ωB97M(2)//PBE0-D3(BJ) predicts that the gas-phase reaction B(NMe2)(OiPr)2 → B(OiPr)2 + NMe2 (remark: not checked against measurements) has a bond dissociation enthalpy at 298 K of 478.1 kJ/mol. PBE0-D3(BJ) gives the gas-phase reaction TaCl(OiPr)4 → Ta(OiPr)4 + Cl a bond dissociation enthalpy at 298 K of 455.4 kJ/mol and a reaction entropy at 298 K and 1 bar of 138 J/(mol K). ωB97M-V//PBE0-D3(BJ) gives the gas-phase reaction SbI2 → SbI + I a bond dissociation enthalpy at 298 K of 186.1 kJ/mol, a Gibbs energy of reaction at 298 K and 1 bar of 155 kJ/mol, a Gibbs energy of reaction at 500 K and 1 bar of 133 kJ/mol and a Gibbs energy of reaction at 700 K and 1 bar of 110 kJ/mol. ωB97M(2)//PBE0-D3(BJ) gives the gas-phase reaction Zr(iBu)4 → Zr(iBu)3 + iBu (remark: not checked against measurements) a bond dissociation enthalpy at 298 K of 305.4 kJ/mol. r²SCAN-D4//PBE0-D3(BJ) gives the gas-phase reaction SiCl2(thf) → SiCl2 + THF (thf: tetrahydrofuran) (remark: not checked against measurements) a bond dissociation enthalpy at 298 K of 79.9 kJ/mol. ωB97M-V//PBE0-D3(BJ) predicts that the gas-phase reaction Hf(SiH3)4 → Hf(SiH3)3 + SiH3 (remark: not checked against measurements) has a bond dissociation enthalpy at 298 K of 248.0 kJ/mol, a Gibbs energy of reaction at 298 K and 1 bar of 203 kJ/mol, a Gibbs energy of reaction at 500 K and 1 bar of 170 kJ/mol and a Gibbs energy of reaction at 700 K and 1 bar of 138 kJ/mol. ωB97M(2)//PBE0-D3(BJ) gives the gas-phase reaction In(dmae) → In + dmae (dmae: 2-dimethylaminoethoxo) (remark: not checked against measurements; spin-orbit coupling is treated only roughly) a bond dissociation enthalpy at 298 K of 379.0 kJ/mol. ωB97M(2)//PBE0-D3(BJ) gives the gas-phase reaction InBr3(NH2Me) → InBr3 + MeNH2 (remark: this method missed its lab check) a bond dissociation enthalpy at 298 K of 130.9 kJ/mol. PBE0-D3(BJ) gives the gas-phase reaction Si(CH2Ph)(OMe)3 → Si(OMe)3 + CH2Ph a bond dissociation enthalpy at 298 K of 337.4 kJ/mol and a reaction entropy at 298 K and 1 bar of 194 J/(mol K). ωB97M(2)//PBE0-D3(BJ) predicts that the gas-phase reaction Al(CF3)Cl2 → Al(CF3)Cl + Cl (remark: not checked against measurements) has a bond dissociation enthalpy at 298 K of 484.4 kJ/mol. ωB97M(2)//PBE0-D3(BJ) gives the gas-phase reaction BHEt2 → BHEt + Et (remark: not checked against measurements) a bond dissociation enthalpy at 298 K of 425.6 kJ/mol. r²SCAN-D4//PBE0-D3(BJ) predicts that the gas-phase reaction IrBr4 → IrBr3 + Br (remark: not checked against measurements; a ground state's spin is unsure) has a bond dissociation enthalpy at 298 K of 201.9 kJ/mol.